orthorhombic Bi2Se3 (Pnma), (001) surface, 11.4 Å film / vdW-DF2 (remark: doubtful: it includes the strain energy of another functional's geometry) / surface energy: 0.3 J/m2
Ga2Al3As4Sb (Cm), Zn substituting for Al (next to 3 As and 1 Sb), 1 in 9 / DFT-PBEsol / lattice constant a: 7.043 Å / lattice constant b: 4.069 Å / lattice constant c: 16.92 Å / mean distance from the doped site to its 4 nearest neighbours: 2.484 Å / change in volume per atom: -0.581 %
ordered W0.75Mo0.25Si2 (Cmmm, no. 65) / DFT-r2SCAN / volume: 13 Å³/atom
GaAl2As3 (P3m1, no. 156) / DFT (LDA) / calculated smallest direct gap: 0.979 eV
Pb3HgSeTe3(010) (Amm2, no. 38), 12.1 Å slab / DFT-PBEsol / ionization energy: 4.8 eV
ordered W0.75Mo0.25S2 (Pmm2, no. 25), neutral vacancy on the S sublattice (V_S) (site 4 of 4), supercell size: 24 atoms / r²SCAN+rVV10 / mean outward shift of the defect site's first shell of neighbours: -0.031 Å / largest shift of a host atom: 0.039 Å
Si2CGe(100) (Pmn21, no. 31), 6.9 Å slab / PET-OMat-S (machine-learned potential) / surface energy: 1.1 J/m2
TiSnS4 (P2/m, no. 10) / PBE+D3(BJ) / density of states within about 0.2 eV of the Fermi level: 0.161 states/eV per atom
Lu2ScAlO6 (R3) / SCAN (remark: doubtful: it includes the strain energy of another functional's geometry) / energy of formation: -3.7 eV/atom
SiO2 (Fddd), neutral Si vacancy, 36-atom cell / HSE06@PBE / calculated widest gap near the Fermi level: 3.837 eV / calculated gap between filled and empty levels: 1.378 eV / net spin moment of the cell: 4 μB / largest spin moment on one atom: 0.583 μB; vs experiment: undoped SiO2 (hexagonal, P3121): band gap = 8.9 eV (direct)
Al2AsP (P3m1), (11-20) surface, 7.8 Å film / DFT-PBE / ionization energy: 5.8 eV
zinc-blende Si0.5Ge0.5(110), 7.9 Å layer with hydrogen surface passivation / DFT-r2SCAN / surface energy relative to the bulk and H2 molecules: 0.245 J/m²